- Ga4NP2As (Cm), +2.4% biaxial strain in the (001) plane, other dimensions held: hybrid DFT (HSE06) calculated band gap 0.4 eV
- Ge4S7Te (Pm), on the lattice of Hf4S7Te: vdW-DF3-opt1 calculated band gap 0.0 eV
- tetragonal HfRhPtMg (I4̄m2): PET-OMat-S (machine-learned potential) mean atomic volume 17 A^3/atom
- monoclinic ClF (P2₁/c), at 1.5 GPa: HSE06+D3 calculated band gap 4.1 eV
- hexagonal MgZrAu₂ (P6₃/mmc): PET-MAD-S 1.6 (machine-learned potential) lowest zone-centre optic mode frequency (negative when imaginary) 46.94 cm-1
- cubic AgCuAl₆ (Fm3̄m): DFT (PBEsol) mean atomic volume 16 A^3/atom
- orthorhombic ScNbO₄ (Pnc2): PET-OMAD-S (machine-learned potential) mean atomic volume 12 A^3/atom
- orthorhombic Mg₃SSeTe (Imm2): DFT (PBEsol) calculated direct band gap 1.998 eV